hexagonal Pd3Cd (P63/mmc, No. 194)
functional: r²SCAN
calculated bandgap: 0.00 eV

CaLaTeSe (P4/mmm), 1 + 1 superlattice
functional: HSE12
calculated bandgap: 0.00 eV